First-principles data

* AlNi5 in Cmmm, [001] axis strained by -4.5%, remaining dimensions unchanged: MS-B86bl electronic density of states near the Fermi level (within about 0.2 eV) 0.709 states/eV per atom, spin polarisation near the Fermi level -43.47 %, highest spin moment of any atom 0.440 μ_B
* eta-AuSn4 in Ccce: HSE06 electronic density of states near the Fermi level (within about 0.2 eV) 0.386 states/eV per atom
* NiCuAl2 in Cm: HSE06 electronic density of states near the Fermi level (within about 0.2 eV) 0.181 states/eV per atom, ⟨vF⟩ 10.50 10⁵ m/s
* Ti3C2 in P-3m1: HSE06 electronic density of states near the Fermi level (within about 0.2 eV) 0.508 states/eV per atom
* VTa2Si2Ge in Cmmm: LDA electronic density of states near the Fermi level (within about 0.2 eV) 0.548 states/eV per atom
* AlTaMoC in P-6m2: HSEsol electronic density of states near the Fermi level (within about 0.2 eV) 0.312 states/eV per atom
* V3ZrP2 in I4mm: MS-B86bl electronic density of states near the Fermi level (within about 0.2 eV) 0.739 states/eV per atom
* TaRuCu4 in F-43m: r2SCAN electronic density of states near the Fermi level (within about 0.2 eV) 0.597 states/eV per atom, GH 81.81 GPa, VRH-averaged elastic modulus E 218.6 GPa, c11 364.4 GPa, c12 151.2 GPa, c44 68.47 GPa